DFT results

compound & space group & functional & interlayer sliding barrier [meV/Å^2] & interlayer slip barrier (harder-to-shear interface if there are two) [meV/Å^2] \\
\hline
gallium aluminum sulfide (GaAlS$_3$) & P31c, trigonal & DFT-r2SCAN & 0.07 & 0.07 \\